beta-MoSi2 (P6222), Se on Si's site; r2SCAN with HSE06 band edges (remark: an unsure finite-size correction; a charge may not be stable; this method missed its lab check); double donor level (2+/+) above Ev 0.26 eV; double donor level (2+/+) below Ec 0.28 eV; donor level (+/0) above Ev 0.30 eV; donor level (+/0) below Ec 0.24 eV
wurtzite Al0.75Sc0.25N co-doped with Mg (4.17% of cation sites) and Zr (4.17% of cation sites), stress-free, one quasi-random Al32Sc12Zr2Mg2N48 cell; DFT-LDA (remark: the same calculation in r2SCAN+rVV10 missed its lab check); ε∞,⊥ 5.34; electronic contribution-only relative permittivity ε∞,33, 3 ∥ c 5.64
elemental silicon, interstitial cobalt, in its lowest form at each charge; HSE06 hybrid DFT (remark: the spin is unsure); formation energy relative to the unstrained crystal at +1.5% hydrostatic volume strain, defect charge 0 -52 meV
Ni_4/α-Al2O3(0001) (clean surface), lowest form found, unreacted with the surface; HSE06+D3(BJ)//r2SCAN+rVV10 (remark: the same calculation in r2SCAN+rVV10 missed its lab check; the flat form isn't level); Eb/n relative to isolated adatoms (positive = attractive) 0.78 eV; average binding energy per atom of the supported cluster, free-atom reference (positive = bound) 2.53 eV; E_2 + E_2 − EN (adsorbed clusters, N the total number of atoms) 0.90 eV
electron-induced loss of a singly charged chlorine cation from gas-phase SnCl3(NH2) leaving neutral SnCl2(NH2) and 2 free electrons; PBE0-D3(BJ)//ωB97X-D3(BJ) (remark: not checked against measurements); thermochemical threshold at 0 K 16.49 eV
ceria (ceric oxide) (Fm-3m), interstitial chlorine, in the growth that favours it most, with chemical potentials relative to the elements of -1.2 eV for Cl; r2SCAN with HSE06 band edges (remark: a lower state may be missing; not checked against measurements); ΔEf(q = +3) with the Fermi energy at the VBM 2.02 eV; ΔEf(q = +2) with the Fermi energy at the VBM 3.17 eV; ΔEf(q = +1) with the Fermi energy at the VBM 3.85 eV; ΔEf(q = 0) with the Fermi energy at the VBM 5.49 eV; ΔEf(q = -1) with the Fermi energy at the VBM 6.69 eV; defect formation energy with EF halfway between the VBM and CBM 4.87 eV
the aqueous cleavage of the Si-O bond of Si(CH3)3-OSi(OH)3 (a cluster model of a silylated oxide or low-k film) by HF, 3 further explicit waters, etchant at 1 mol/L, associative path; PBE0-D3(BJ)/SMD//B3LYP-D4 (remark: this method missed its lab check; the change with temperature is unreliable); common logarithm of the transition-state theory (TST) rate per bond per second in 1 molar etchant at 80 °C -6.4
aqueous conversion of [Nb(O2)3(H2O)]⁻ (capped octahedral, singlet, ligand bound by 6 O) to [Nb(O2)3(H2O)2]⁻ (dodecahedral, singlet, ligand bound by 6 O), balanced by liquid water; ligand, in any protonation state: peroxide; ωB97M-V/SMD//B3LYP-D4 with 12 explicit outer waters and a learned potential's vibrations (remark: not checked against measurements; unsure by about 10 kJ/mol); standard Gibbs free energy change at 25 °C 4.0 kJ/mol
TiCl3⁻ + SiH3O channel of dissociative attachment to TiCl3(OSiH3) in the gas phase; ωB97M-V//ωB97X-D3(BJ) (remark: not checked against measurements; unsure, as CCSD(T) disagrees); thermochemical threshold at 0 K 2.32 eV
a 3-atom Au cluster on Rh(111), lowest flat-lying form; DFT (PBEsol); minimum Au–Au distance within the cluster 2.69 Å; distance to the nearest surface Rh atom 2.65 Å; cluster net charge from Bader analysis -0.38 e; sum of the Hirshfeld spin moments of the cluster atoms 0.0 μ_B; E_adh (vs. isolated cluster at its as-adsorbed geometry, positive if bound) 6.84 eV
beta-trisilicon tetranitride (P6_3/m), interstitial magnesium; DD-RSH-CAM (remark: a lower state may be missing; this method missed its lab check on levels); emission linewidth at 300 K for hole capture by the +1 charge state 0.63 eV
fluorine incorporated in place of oxygen in an amorphous oxide of In, Ga and Zn in the atomic ratio 1:1:2, at an O site originally bonded to Ga at 1.86 Å, Ga at 1.88 Å, Zn at 1.99 Å; HSE06 hybrid DFT (remark: a learned potential made the glass; not checked against measurements; one site in one model; the ion has left its site, so it's more like an interstitial near a neutral vacancy; includes a lasting rearrangement of the glass); transition level (+/−) below Ec -0.60 eV